DFT results

the surface reaction CH3CH2OH* → CH3CHOH* + H* over Ru(0001) at a chd coverage of 1.9 per nm² (1.59 nm² cell, chd: 1,3-cyclohexadiene) was studied in optB88-vdW//rev-vdW-DF2 (remark: not checked against measurements), where its reaction energy E_rxn, non-interacting separate adsorbates equals -0.07 eV. The reaction Si-OH + H2S → Si-SH + H2O of one molecule with one Si-OH bond in a-SiO2 (1 OH per 6 Si, Si36O75H6 supercell) (at one typical 1.61 Å bond of the attacked SiO4 unit, leaving O attached to 1 H and 1 Si, its other bond at 117° to this one) was studied in r2SCAN+rVV10 (remark: this method missed its lab check on reaction energies; the glass is a bond-switching model), where its G(products) − G(reactants) at 25 °C with the by-product in the gas phase and each gas at 1 bar equals 0.83 eV, its G(products) − G(reactants) at 400 °C with the by-product in the gas phase and each gas at 1 bar equals 0.83 eV and its G(products) − G(reactants) at 900 °C with the by-product in the gas phase and each gas at 1 bar equals 0.81 eV. Within HSE, a nearest-neighbor C_O–Sc_Hf pair in baddeleyite-type HfO2 (charge +1, spin 1, on the O site with 3 Hf at a mean 2.08 Å, about C1 symmetry, nucleus: C with 1 O at 1.32 Å, 1 Sc at 2.31 Å and 2 Hf at 2.45 to 2.46 Å, part of the defect and with the most spin) (remark: the ground state is unsure) is found to have a ¹³C isotropic hyperfine parameter a_iso of 49.4 MHz, a dipolar part of the ¹³C hyperfine interaction, (A∥ − A_iso)/2 of -30.8 MHz, a N↑ − N↓ in the atom's Voronoi cell of 1.215 electrons, a PAW-sphere s spin population of the atom of 0.035 electrons and a site-projected net spin of p character (PAW sphere) of 0.612 electrons. Within r2SCAN-D4//ωB97X-D3(BJ), the gas-phase formation of TiH4 and SiH3Cl from TiH3Cl and SiH4 via ligand exchange (remark: not checked against measurements) is found to have a heat of reaction ΔH at 298 K of 137.1 kJ/mol.